DFT results

a-SiO2 with an OH site density of 4.1 sites/nm², reaction O-H* + Ir(MeCp)(chd) → O-Ir(MeCp)(chd·H)* (Ir(MeCp)(chd) = (1,3-cyclohexadiene)(methylcyclopentadienyl)iridium) at a full inhibitor layer of (dimethylamino)trimethylsilane (bound by SiMe3(NMe2) + H* → SiC3H9* + C2H7N; 2.8 per nm²), less one molecule per cell,, surface cell area 1.45 nm², p = 10 Pa by transition-state theory on HSE06-D3(BJ)//r²SCAN+rVV10 (remark: not checked against measurements; one patch of a glass that a learned potential made; the product can fall back, so it assumes a further step that takes 1 s; the slab has a lower form; with estimated vibrations) => log10 of the net rate per site in s⁻¹, ignoring competing reactions (150 °C) -25.0, log10 of the net rate per site in s⁻¹, ignoring competing reactions (250 °C) -23.1, log10 of the net rate per site in s⁻¹, ignoring competing reactions (350 °C) -21.9
aminated (001) facet of monoclinic HfO2 with bridge sites occupied by NH2 at 3.8 groups/nm² and OH at 3.8 groups/nm², reaction O-H* + Hf(NMe2)4 → O-Hf(NMe2)3* + HNMe2 (Hf(NMe2)4 = tetrakis(dimethylamido)hafnium), surface cell area 1.06 nm², p = 10 Pa by transition-state theory on HSE06-D3(BJ)//r²SCAN+rVV10 (remark: r2SCAN+rVV10 missed its lab check on sticking probabilities; a lower path may exist; crowded by its periodic images; the slab has a lower form) => log10 of the net rate per site in s⁻¹, ignoring competing reactions (150 °C) 4.1, log10 of the net rate per site in s⁻¹, ignoring competing reactions (250 °C) 4.1, log10 of the net rate per site in s⁻¹, ignoring competing reactions (350 °C) 3.9, log10 of the net rate per site in s⁻¹, ignoring competing reactions (450 °C) 3.0
amorphous MoO3 with 4.1 OH per nm² (a model of molybdenum's native oxide), carrying the product of O-H* + MoO2(acac)2 → O-MoO2(acac)* + Hacac, reaction MoO2(acac)* + H2 → (MoO2(acac)·H2)* (with its H-H bond parted), surface cell area 1.46 nm², p = 10 Pa by transition-state theory on r²SCAN+rVV10 (remark: not checked against measurements; from a constrained structure, not a true saddle; one patch of a glass that a learned potential made; the precursor's own reaction is doubtful; with estimated vibrations) => log10 of the net rate per site in s⁻¹, ignoring competing reactions (150 °C) -17.6, log10 of the net rate per site in s⁻¹, ignoring competing reactions (250 °C) -13.5, log10 of the net rate per site in s⁻¹, ignoring competing reactions (350 °C) -10.6, log10 of the net rate per site in s⁻¹, ignoring competing reactions (450 °C) -8.7
clean W(110), reaction [C6H5O]* + MoCl5 → Cl* + [C6H5O]MoCl4* at a full inhibitor layer of phenol (bound by phenol → C6H5O* + ½ H2; 2.7 per nm²), surface cell area 1.48 nm², p = 10 Pa by transition-state theory on rev-vdW-DF2//r²SCAN+rVV10 (remark: not checked against measurements; with estimated vibrations) => log10 of the net rate per site in s⁻¹, ignoring competing reactions (250 °C) 4.1, log10 of the net rate per site in s⁻¹, ignoring competing reactions (400 °C) 4.1, log10 of the net rate per site in s⁻¹, ignoring competing reactions (550 °C) 3.9
clean Ru(0001), reaction [C4H11O3Si]* + HfCl4 → Cl* + [C4H11O3Si]HfCl3* at a full inhibitor layer of butyltrihydroxysilane (bound by Si(nBu)(OH)3 → SiC4H11O3* + ½ H2; 5.1 per nm²), less one molecule per cell,, surface cell area 1.57 nm², p = 10 Pa by transition-state theory on optB88-vdW//r²SCAN+rVV10 (remark: not checked against measurements; a higher saddle may lie on the way; from a constrained structure, not a true saddle; the product can fall back, so it assumes a further step that takes 1 s; the reference layer relaxed to a lower form; the top may be a constrained point on the way into the layer; with estimated vibrations) => log10 of the net rate per site in s⁻¹, ignoring competing reactions (150 °C) -3.7, log10 of the net rate per site in s⁻¹, ignoring competing reactions (250 °C) -3.3, log10 of the net rate per site in s⁻¹, ignoring competing reactions (350 °C) -4.3
bare TiN(100), reaction [C6H5O]* + Ru(tmm)(CO)3 → [C6H5O]Ru(tmm)(CO)2* + CO (Ru(tmm)(CO)3 = tricarbonyl(trimethylenemethane)ruthenium) at a full inhibitor layer of phenol (bound by phenol → C6H5O* + ½ H2; 5.6 per nm²), less one molecule per cell,, 1.78 nm² cell, gas at 10 Pa by transition-state theory on rev-vdW-DF2//r²SCAN+rVV10 (remark: not checked against measurements; from a constrained structure, not a true saddle; the final products' energy is unknown; with estimated vibrations) => log10 of the net rate per site in s⁻¹, ignoring competing reactions (150 °C) -84.3, log10 of the net rate per site in s⁻¹, ignoring competing reactions (250 °C) -68.7, log10 of the net rate per site in s⁻¹, ignoring competing reactions (350 °C) -58.0
clean Co(0001), reaction Ru(tmm)(CO)3 → Ru(tmm)(CO)2* + CO* (Ru(tmm)(CO)3 = tricarbonyl(trimethylenemethane)ruthenium) at a full inhibitor layer of butylphosphonic acid (bound by BuPO3H2 → PC4H10O3* + ½ H2; 5.4 per nm²), surface cell area 1.47 nm², p = 10 Pa by transition-state theory on optB88-vdW//r²SCAN+rVV10 (remark: not checked against measurements; a surface atom is drawn up, over an unknown barrier; from a constrained structure, not a true saddle; the final products' energy is unknown; with estimated vibrations) => log10 of the net rate per site in s⁻¹, ignoring competing reactions (150 °C) -47.3, log10 of the net rate per site in s⁻¹, ignoring competing reactions (250 °C) -38.5, log10 of the net rate per site in s⁻¹, ignoring competing reactions (350 °C) -32.5
bare Mo(110), reaction C4H7O* → C3H7* + CO* at a full inhibitor layer of butanoic acid (bound by nPrCOOH → C4H7O* + O* + ½ H2; 3.9 per nm²), 1.54 nm² cell by transition-state theory on r²SCAN+rVV10 (remark: this method missed its lab check on layers' densities and losses; faster ways of decomposing weren't searched; the product can fall back, so it assumes a further step that takes 1 s; the products may lie far above their lowest places; with estimated vibrations) => log10 of the net rate per site in s⁻¹, ignoring competing reactions (150 °C) -15.3, log10 of the net rate per site in s⁻¹, ignoring competing reactions (250 °C) -12.4, log10 of the net rate per site in s⁻¹, ignoring competing reactions (350 °C) -10.5